NaBC (space group P-6m2, No. 187), gallium-on-boron substitution, 1 in every 12 substituted by r²SCAN+D3(BJ) -> substitution energy 2.72 eV
K5H4F(100) surface (space group Immm, No. 71), 5.9-Å-thick slab by HSE -> calculated band gap 3.37 eV